Sc₃GaO₆ (No. 206) was studied in r2SCAN meta-GGA, where its E_f equals -3.38 eV atom⁻¹. SrYPd₂ (No. 59) was studied in r2SCAN meta-GGA, where its E_f equals -0.76 eV atom⁻¹. Mg5PdCd4Si10P20 (I-4) was studied in r2SCAN meta-GGA, where its E_f equals -0.40 eV atom⁻¹. Within r2SCAN+U, MnVO4 (I41md) is found to have an E_f of -2.17 eV atom⁻¹. SmFe2Si2 (I4/mmm) was studied in DFT (PBEsol), where its E_f equals -0.71 eV atom⁻¹. Within r2SCAN+rVV10, Pb₇SnTe₈ (No. 2) is found to have an E_f of -0.46 eV atom⁻¹. Within r2SCAN+rVV10, K2Nd18Te21 (P-62m) is found to have an E_f of -1.68 eV atom⁻¹. LaLuO₃ (lanthanum lutetium oxide) (No. 148) was studied in HSE06 hybrid DFT, where its E_f equals -3.56 eV atom⁻¹. Pd₆InBi₁₁ (No. 8) was studied in r2SCAN meta-GGA, where its E_f equals -0.20 eV atom⁻¹. NaNi₂AlO₆ (No. 10) was studied in r2SCAN+U+rVV10, where its E_f equals -1.59 eV atom⁻¹. Hg₃IrBr₉ (No. 147) was studied in r2SCAN+rVV10, where its E_f equals -0.48 eV atom⁻¹. Li₆BaCd₂O₆ (No. 148) was studied in DFT (PBEsol), where its E_f equals -1.70 eV atom⁻¹. In6Hf3Zr6N13 (P2/m) was studied in DFT (PBEsol), where its E_f equals -1.24 eV atom⁻¹. Within r2SCAN+rVV10, bcc elemental tantalum is found to have an E_f of 0.00 eV atom⁻¹. Within r2SCAN+U, LuCoO₃ (lutetium cobalt oxide) (No. 185) is found to have an E_f of -2.51 eV atom⁻¹. Within r2SCAN meta-GGA, Mg2Ni3Cu (R-3m) is found to have an E_f of -0.14 eV atom⁻¹. Within r2SCAN+rVV10, ZnSbSe₂S (No. 164) is found to have an E_f of -0.43 eV atom⁻¹. MgO (magnesium monoxide) (No. 194) was studied in r2SCAN meta-GGA, where its E_f equals -2.93 eV atom⁻¹. In the lab, MgO (Fm-3m) shows a formation enthalpy of -601.6 kJ/mol. Within r2SCAN+rVV10, BaCdZnAs₂ (No. 67) is found to have an E_f of -0.77 eV atom⁻¹. Within r2SCAN meta-GGA, Ag₂AlTe₃ (No. 9) is found to have an E_f of -0.27 eV atom⁻¹. Sc₂Ti₆WN₉ (No. 1) was studied in r2SCAN meta-GGA, where its E_f equals -1.79 eV atom⁻¹. Within r2SCAN meta-GGA, Co₂RhPt (No. 10) is found to have an E_f of -0.07 eV atom⁻¹. ZrCl₂ (zirconium(II) chloride) (No. 194) was studied in HSE06+D3, where its E_f equals -1.94 eV atom⁻¹. Experiment gives ZrCl2 (phase not stated) a formation enthalpy of -502 kJ/mol (298.15 K). Within r2SCAN meta-GGA, ordered CdTe₀.₅S₀.₅ (No. 160) is found to have an E_f of -0.64 eV atom⁻¹.